First-principles data

Within r2SCAN+rVV10, Ga₂Te₃ (space group Cc) (remark: another defect is cheaper) is found to have an energy of the cheapest swap of two unlike atoms of 2.41 eV. Co₄Ni₅ (space group I4/mmm) was studied in r2SCAN, where its energy of the cheapest swap of two unlike atoms equals -0.02 eV.